Computed values

r2SCAN run on iridium palladium phosphide (Ir5Pd2P3) (space group No. 63) finished: volume = 14.4 Å³ per atom
r2SCAN+rVV10 run on thallium silver copper telluride (TlAg2CuTe2) (space group No. 12) finished: bulk modulus = 37 GPa
r2SCAN+rVV10 run on Ba3Sb2B2Se8 (space group No. 12) finished: formation energy = -1.10 eV per atom
r2SCAN+U run on cesium manganese niobium oxide (CsMnNbO4) (space group No. 82) finished: lesser of the donor's d share of the valence edge and the acceptor's d share of the conduction edge = 2 %
r2SCAN+rVV10 run on AgHgSbSe3 (space group No. 36) finished: density = 6.96 g/cm³, energy above competing phases = 71 meV/atom, cohesive energy = 2.64 eV/atom
r2SCAN+rVV10 with independent particles and HSE06's gap, at 589 nm run on As2O3 (space group No. 43), gap: HSE06, wavelength: 589, thickness: 500 finished: refractive index at 589 nm, if that lies below the direct gap = 1.93, birefringence at 589 nm, if that lies below the direct gap = 0.140
r2SCANh run on InAlP2 (space group I-42d) finished: formation energy = -0.59 eV per atom
G0W0 from r2SCAN, before the exciton run on ordered K0.5Li0.5PO3 (space group No. 5) finished: calculated band gap by G0W0, before the exciton = 9.43 eV